Q: What does PBEsol ΔSCF on r²SCAN+rVV10 geometries give for a Zn atom (bonded to 2 O of the surface) of the adsorbed product of the step O-H* + O-Zn(OH)* → (O)2Zn* + H2O (earlier: ZnMe2 binds at O-H and loses Me as CH4, then H2O replaces the grafted group's Me with OH, releasing CH4) on amorphous SiO2 with 4.1 OH groups/nm² (adsorption density 0.69 nm⁻²) (remark: its lab check passed, but had no case like this; one small patch, and a learned potential made the glass; the surface is metastable, as it has a lower form; its calibration, in a metal, may not carry over; the product may have lower forms)?
A: The core-level Zn 2p3/2 binding energy (from the vacuum level of the adsorbate-free surface, calibrated to one measured line) is 1028.91 eV.

Q: What does harmonic transition-state theory on r²SCAN+rVV10//rev-vdW-DF2 give for the reaction of adsorbed NH with adsorbed O to give adsorbed OH and adsorbed N on the Al-terminated (100) surface of NiAl (remark: the same calculation in rev-vdW-DF2 missed its lab check on barriers)?
A: The log10 of the forward rate constant in s⁻¹ (200 °C, per site at unit coverages) is 1.0, the log10 of the forward rate constant in s⁻¹ (300 °C, per site at unit coverages) is 3.0, the log10 of the forward rate constant in s⁻¹ (400 °C, per site at unit coverages) is 4.4 and the log10 of the backward rate constant in s⁻¹ (300 °C, per site at unit coverages) is 2.7.

Task: estimate the r²SCAN+rVV10 result for the reaction Ga (adatom) + In (top layer) → Ga (top layer) + In (adatom) (incorporation of an adatom) on unpassivated clean InAs(110) surface (slab model with a 1.57 nm² lateral cell).
Answer: mean length of the Ga atom's bonds to the host (as an adatom) 2.81 Å and mean length of the Ga atom's bonds to the host (in the top layer) 2.42 Å

Task: estimate the LDA on r²SCAN+rVV10 geometries result for a free-standing (011) slab of polar orthorhombic (Pca21) HfO2 with 8 cation layers (in-plane lattice biaxially strained by +1.5%, c is the polar axis, negative face decorated with H⁺ and positive face with OH⁻, each at 1 per 38 Å²) (remark: not checked against measurements; the bare film is only metastable).
Answer: energy change from the bare film (per pair of charges put on the faces, taking up H2O, negative if favorable) -2.837 eV

Q: What does r2SCAN give for the Mg_{i} defect in Ti2AlC in P6_3/mmc (remark: not checked against measurements; it pushes an atom of Al off its site)?
A: The solution energy (against bulk Mg) is 1.90 eV.

Task: estimate the RPBE//rev-vdW-DF2 result for H2O* dissociation to OH* and H* on Ru(0001) with 1.9 preadsorbed methylcyclopentadienyl groups per nm² (slab area 1.59 × 10⁻¹⁴ cm² per cell) (remark: not checked against measurements).
Answer: reaction energy (each species adsorbed separately) -0.43 eV

Task: estimate the ωB97M-V/SMD//B3LYP-D4 result for the first transition state in the aqueous cleavage of the Ti-N bond of TiF3-NH2 (a cluster model of the oxidised surface of a nitride of Ti) by HF2⁻ (3 further explicit waters, etchant at 1 mol/L, a path on which the metal first binds the new group; at this point: Ti-F forms).
Answer: Ti-N Wiberg bond order (bond to the leaving group) 0.36, intrinsic atomic orbital charge on the central Ti 1.61 e, intrinsic atomic orbital charge on the leaving N -0.80 e and Ti-F Wiberg bond order (forming bond) 0.05

Q: What does HSE06 give for B_{Ga}-F_{i} in wurtzite GaN (charge 0, spin 1/2, about Cs symmetry, nucleus: F with 1 B at 1.38 Å, part of the defect, 2.0 Å from the atom with the most spin) (remark: in a test radical the isotropic part was over 25% off the all-electron value)?
A: The isotropic ¹⁹F hyperfine coupling a is 990 MHz and the axial ¹⁹F hyperfine coupling b (A∥ = a + 2b) is 103 MHz.

Task: estimate the rev-vdW-DF2 result for adsorbed SiClOCH3 on the silicon-terminated (210) surface of HfSi (indexed with b < c < a).
Answer: shortest bond from adsorbate O to surface Hf 2.31 Å, shortest bond from adsorbate Si to surface Hf 2.55 Å, shortest bond from adsorbate Si to surface Si 2.85 Å, shortest bond from adsorbate Cl to surface Hf 2.72 Å, C-H bond length within the adsorbate 1.10 Å and C-O bond length within the adsorbate 1.45 Å

Q: What does PBE0-D3(BJ)/SMD//B3LYP-D4 give for the H2O2 + AlCl2(SbH2)(H2O) reaction yielding H2O + AlCl2(OSbH2)(H2O) in water (1 M undissociated species in pure water, implicit solvent only) (remark: checked against only a few measurements)?
A: The Gibbs energy of reaction at 25 °C is -417.5 kJ/mol.

Q: What does rev-vdW-DF2//r²SCAN+rVV10 give for the reaction Cu* + Cl* + iPrOH(g) → Cu(OiPr)* + HCl(g) at a top Cu atom (originally bonded to 3 Cl) on CuCl(110) (periodic surface cell, 1.60 nm² in area) (remark: not checked against measurements; the whole slab distorted, so it may not be the real surface)?
A: The reaction energy of the ligand's uptake is 0.67 eV.

Q: What does r²SCAN with half a core hole give for an O atom (neighbours Ga at 1.90 Å (which has 5 O), Zn at 1.90 Å (4 O), Zn at 1.95 Å (4 O)) in amorphous Ga-Zn-O with Ga:Zn = 2:1 (defect-free, melt-quenched sample 2, broadened by 1 eV, energy scale aligned to the experimental peak of ZnO) (remark: not checked against measurements; a learned potential made the glass)?
A: The peak cross-section of the O K-edge absorption (1st of 3 peaks) is 1.07 Mb, the peak cross-section of the O K-edge absorption (2nd of 3 peaks) is 0.90 Mb and the peak cross-section of the O K-edge absorption (3rd of 3 peaks) is 0.45 Mb.